- Sb5Se5S2 (C2/m), (101) face: r²SCAN+D4 work function Φ 4.60 eV
- Ca3Ga4 (Immm): r²SCAN, harmonic min. optical phonon freq. at Γ (DFT-r2SCAN, neg. if imag.) 61 cm^-1, largest vibrational wavenumber at the Brillouin-zone centre (r2SCAN, LO shift omitted) 222 cm^-1, r2SCAN frequency of the softest cell-doubling mode (imaginary shown as negative) 42 cm^-1, largest imaginary phonon frequency (r2SCAN, given as negative, 0 if none) 0 cm^-1, highest r2SCAN phonon frequency 242 cm^-1, r²SCAN mean phonon frequency 137 cm^-1
- Na6LiBa2 (C2/m): r²SCAN+rVV10 K_0 9 GPa
- Y8ReSi7O28 (P1): HSE06 calculated E_gap 2.53 eV
- Ag3BO3 (R32): r2SCAN magnetization M 0.00 μB/atom
- zinc-blende GeSi (F-43m), (110) face, atoms: as cut, against: water: HSE06, as a correction to r²SCAN+rVV10 ionization energy (HSE06) 5.32 eV, electron affinity χ calculated with HSE06 4.24 eV
- La3TiO (Pm-3m): r²SCAN+rVV10 E_f -1.12 eV/atom
- Cs4AuCl3 (Cmmm), (201) face: the study of adsorption in HSE06 (starting from r²SCAN+rVV10's structures) CO adsorption energy (HSE06) -0.04 eV